| Formula | Space group | Theory | Result |
|---|---|---|---|
| defect chalcopyrite ZnGa2S4 | I-4 | DFT-HSE06 | HSE06 conduction-band complexity factor 1; HSE06 electron effective mass along the lightest direction 0.24 m0; largest principal electron effective mass (HSE06) 0.28 m0; minimum vertical separation between the two lowest conduction bands near the CBM (HSE06) 0.78 eV; assured Fermi surface complexity factor for electrons from HSE06 1; assured m*_DOS,e (HSE06) 0.24 m0 |
| TlIn5S6 (thallium indium sulfide) | P21/m, monoclinic | DFT-HSE06 | HSE06 conduction-band complexity factor 2.1; HSE06 electron effective mass along the lightest direction 0.27 m0; largest principal electron effective mass (HSE06) 1.21 m0; minimum vertical separation between the two lowest conduction bands near the CBM (HSE06) 0.26 eV; assured Fermi surface complexity factor for electrons from HSE06 2.1; assured m*_DOS,e (HSE06) 0.70 m0 |
| La3BiO7 (lanthanum bismuth oxide) | Cmcm, orthorhombic | DFT-HSE06 | HSE06 conduction-band complexity factor 0.9; HSE06 electron effective mass along the lightest direction 0.67 m0; largest principal electron effective mass (HSE06) 0.85 m0; minimum vertical separation between the two lowest conduction bands near the CBM (HSE06) 1.19 eV; assured Fermi surface complexity factor for electrons from HSE06 0.9; assured m*_DOS,e (HSE06) 0.74 m0 |
| AgZnGaSe3 | Cm | DFT-HSE06 | HSE06 conduction-band complexity factor 0.9; HSE06 electron effective mass along the lightest direction 0.11 m0; largest principal electron effective mass (HSE06) 0.15 m0; minimum vertical separation between the two lowest conduction bands near the CBM (HSE06) 1.93 eV; assured Fermi surface complexity factor for electrons from HSE06 0.9; assured m*_DOS,e (HSE06) 0.13 m0 |
| K2Zn2O3 | P21/c | DFT-HSE06 | HSE06 conduction-band complexity factor 1; HSE06 electron effective mass along the lightest direction 0.31 m0; largest principal electron effective mass (HSE06) 0.35 m0; assured Fermi surface complexity factor for electrons from HSE06 0.97; assured m*_DOS,e (HSE06) 0.31 m0; minimum vertical separation between the two lowest conduction bands near the CBM (HSE06, up to 5 eV) 3.86 eV |
| Ga2CuAsTe2 | I-4m2, tetragonal | DFT-HSE06 | HSE06 conduction-band complexity factor 0.9; HSE06 electron effective mass along the lightest direction 0.08 m0; largest principal electron effective mass (HSE06) 0.09 m0; minimum vertical separation between the two lowest conduction bands near the CBM (HSE06) 0.61 eV; assured Fermi surface complexity factor for electrons from HSE06 0.9; assured m*_DOS,e (HSE06) 0.08 m0 |
| In3SbSe6 | P-1 | DFT-HSE06 | HSE06 conduction-band complexity factor 2.2; HSE06 electron effective mass along the lightest direction 0.28 m0; largest principal electron effective mass (HSE06) 2.36 m0; minimum vertical separation between the two lowest conduction bands near the CBM (HSE06) 0.07 eV; assured Fermi surface complexity factor for electrons from HSE06 2.2; assured m*_DOS,e (HSE06) 0.94 m0 |
| chalcopyrite AlAgSe2 | - | DFT-HSE06 | HSE06 conduction-band complexity factor 1; HSE06 electron effective mass along the lightest direction 0.17 m0; largest principal electron effective mass (HSE06) 0.18 m0; minimum vertical separation between the two lowest conduction bands near the CBM (HSE06) 0.95 eV; assured Fermi surface complexity factor for electrons from HSE06 1; assured m*_DOS,e (HSE06) 0.17 m0 |